Simulation summary

aqueous [Sn(C2H4NO2)(OH)(H2O)], distorted seesaw, singlet, ligand bound by 1 amine N and 1 carboxyl O; ligand, in any protonation state: glycinate by B3LYP-D4/C-PCM with no outer waters => Sn-O(carboxy) bond length 2.275 Å, r(Sn–N_amine) 2.355 Å, bond distance between tin and the hydroxyl oxygen 2.090 Å, d(Sn–OH2) 2.758 Å